DFT results

1. GeNi4Y in P-6m2, #187: DFT-r2SCAN density 7.90 g/cm³, energy above competing phases 41 meV/atom, cohesive energy 4.87 eV/atom, states at Fermi level 0.50 per eV per atom
2. Cu2Mg12Zn7 in P-3, #147, (10-10) slab: DFT-r2SCAN surface energy 0.81 J/m2
3. Cu3Ni5W in Amm2, #38, (001) slab: DFT-r2SCAN adsorption energy of whole H2O in r2SCAN -0.35 eV
4. HgPb3 in Pm-3m, #221, (331) slab: DFT-r2SCAN surface energy 0.36 J/m2